Computed values

r²SCAN+rVV10 run on CO2Ti2 MXene finished: net magnetization = 0.00 μB/atom
r2SCAN run on N3OSc2Ti2 (space group R-3m, #166) finished: E_f = -2.35 eV/atom
r2SCAN run on Li3O4Ta (space group C2/m, #12) finished: net magnetization = 0.00 μB/atom
r2SCAN run on C5MoTi4 (space group R-3m, #166) finished: α_sol (flat surface) = 48 %, plasmonic quality factor −ε_1/ε_2 at 450 nm = 0.00, reflectivity R(λ = 450 nm) = 47 %, difference in %R between polarizations (λ = 450 nm) = 3 points
r²SCAN, of the electrons alone, at long wavelengths run on monoclinic BLiO2 finished: refr. index = 1.583, optical anisotropy Δn = 0.124
r²SCAN+U run on α-CrHO2 (space group R-3m, #166) finished: largest atomic magnetic moment = 2.44 μB, saturation magnetic polarisation J_s = 0.00 T, magnetic energy difference ΔE = E_other − E_FM (lowest-energy other order) = -8 meV per magnetic atom
r2SCAN run on Ni5InGe (space group P4/mmm) finished: volume per atom = 12.8 Å³/atom
PBEsol run on AgInLi2 (space group F-43m, #216) finished: 300 K nanowire resistivity for a square cross section 8 nm on a side = 19.3 μΩ cm
r2SCAN run on CsO6YZr2 (space group Cm, #8) finished: density = 4.07 g cm⁻³, energy of cohesion = 6.70 eV/atom
a calculation of effective masses (r²SCAN on HSE06's structure, without spin-orbit coupling) run on Pb2ThO4 (space group P4/mmm) finished: hole effective mass in the lightest direction = 0.84 m_0, m_h* along the heaviest direction = 2.78 m_0, vertical energy spacing from the valence band edge to the next band below = 0.77 eV, minimum CB to CB+1 separation ΔE_min around the CBM = 1.84 eV, minimum splitting between the top two valence bands near the VBM = 0.62 eV
r²SCAN+rVV10, averaged at 300 K run on ClIn (space group P4/nmm, #129) finished: mean hole effective mass m_h* = 0.81 m_0
r²SCAN, for one domain at 0 K run on β-Li3PO4 (space group Pmn21) finished: absolute value of the piezoelectric charge constant d_33 along the c axis = 6.1 pC/N
r2SCAN run on AlReW (space group I4mm, #107) finished: volume per atom = 14.9 Å³/atom
r2SCAN run on CsHfLiSe3 (space group Cmcm, #63) finished: density = 5.62 g cm⁻³, E_compound − E_competing phases = 6 meV atom⁻¹, energy of cohesion = 4.27 eV/atom
PBE run on BNi3Zr (space group Pm-3m, #221) finished: E_f = -0.34 eV/atom
Boltzmann equation in PBEsol run on CoGaLa2O6 (space group R-3, #148), temperature: 300 finished: average lattice thermal conductivity at 300 K (PBEsol) = 2.06 W/(m K)